Simulation summary

TaZrC2 [#174] | SCAN | density of states within about 0.4 eV of the Fermi energy: 0.484 states/eV per atom
Hf4NbVC6 [#12] | optB88-vdW | density of states within about 0.4 eV of the Fermi energy: 0.302 states/eV per atom
AlB2-type HfB2 [P6/mmm] | LDA | density of states within about 0.4 eV of the Fermi energy: 0.098 states/eV per atom
rutile WO2 [#136] | TM | density of states within about 0.4 eV of the Fermi energy: 0.278 states/eV per atom
HfAsBi [#129] | r²SCAN (remark: doubtful) | density of states within about 0.4 eV of the Fermi energy: 0.168 states/eV per atom
FeIr3 [#123], +2.4% biaxial strain in the (110) plane | AM05 | density of states within about 0.4 eV of the Fermi energy: 1.130 states/eV per atom | largest local spin magnetic moment μ_spin: 2.495 μB
SnPbC3Si3 [Pm] | HSE12s | density of states within about 0.4 eV of the Fermi energy: 0.182 states/eV per atom | GH: 40.89 GPa | aggregate Young's modulus Y (VRH): 100.4 GPa | Γ-point frequency of the computational cell's topmost phonon branch: 902.4 cm⁻¹ | Poisson's ratio νH in the Hill approximation: 0.227 | polycrystalline longitudinal sound velocity: 4.440 km/s
Sc2ZrZnC [#123] | HSE06 | density of states within about 0.4 eV of the Fermi energy: 0.431 states/eV per atom | Γ-point frequency of the computational cell's topmost phonon branch: 575.9 cm⁻¹
Ti3ReNi2 [#123] | optB88-vdW | density of states within about 0.4 eV of the Fermi energy: 1.039 states/eV per atom
Ta2NbOs3Rh6 [#12] | HSE06 | density of states within about 0.4 eV of the Fermi energy: 0.490 states/eV per atom | mixing energy relative to TaOsRh2 and NbOsRh2 in the P4/mmm structure: -0.010 meV atom⁻¹
ZrVSn [P4/nmm] | optB88-vdW | density of states within about 0.4 eV of the Fermi energy: 0.600 states/eV per atom
Zr6Ta3Ir2Rh [Cmmm] | SG4 | density of states within about 0.4 eV of the Fermi energy: 0.894 states/eV per atom
FeCoNiZnN [#47] | r²SCAN | density of states within about 0.4 eV of the Fermi energy: 0.527 states/eV per atom | spin polarisation near the Fermi level: -66.33 % | Γ-point frequency of the computational cell's topmost phonon branch: 689.6 cm⁻¹ | largest local spin magnetic moment μ_spin: 2.486 μB
Ta8Ni3C [#89] | OFR2 | density of states within about 0.4 eV of the Fermi energy: 0.774 states/eV per atom
InBiS2 [#12], at 8 GPa | TM | density of states within about 0.4 eV of the Fermi energy: 0.157 states/eV per atom
Ti6Nb3NiPd2 [#65] | HSEsol | density of states within about 0.4 eV of the Fermi energy: 0.728 states/eV per atom | mixing energy relative to Ti2NbPd and Ti2NbNi in the P4/mmm structure: 9.357 meV atom⁻¹